When Al2Pt8Zr (space group Immm) is calculated with r²SCAN, the calculated band gap with SOC is 0.00 eV.